Calculated properties

DFT (r2SCAN) predicts that rock salt InTe (remark: without LO-TO splitting) has a highest Γ-point phonon frequency of 82 cm⁻¹. DFT (r2SCAN) predicts that Cu4SnBi (F-43m, No. 216) has a density ρ of 9.935 g/cc, a mean nearest-neighbour distance of 2.724 Å, a lattice parameter along the a axis of 7.300 Å and a mean distance between the copper site and the 6 closest atoms of 2.581 Å.